Calculations on Sr3VO4 [#13] with DFT-r2SCAN yield a total magnetic moment per atom of 0.00 μB/atom.
Calculations on paramontroseite VO2 [Pnma] (+2.4% biaxial strain in the (010) plane) with optB86b-vdW+SOC yield a total magnetic moment per atom of 0.33 μB/atom.
Calculations on RhCu2 [#189] with DFT-PBEsol yield a total magnetic moment per atom of 0.02 μB/atom.
With DFT (LDA), we obtain for CoO [#36] a total magnetic moment per atom of 0.00 μB/atom.
With DFT-HSE06, we obtain for Mn3MoS8 [#166] a total magnetic moment per atom of 0.92 μB/atom.
Calculations on L12 CrPt3 [#221] (under biaxial strain of +1.5% in the (001) plane) with DFT-r2SCAN yield a total magnetic moment per atom of 0.76 μB/atom. As measured, unstrained CrPt3 (Cu3Au type, Pm-3m) has a saturation moment per atom of 0.545 μB (0 K, ordered state).
Calculations on Gd3ScO [#221] (under biaxial strain of +1.2% in the (001) plane) with DFT-PBEsol (remark: not the ground state) yield a total magnetic moment per atom of 4.33 μB/atom.
Calculations on full-Heusler VRu2Si with DFT-HSE06 (remark: not the ground state) yield a total magnetic moment per atom of 0.25 μB/atom.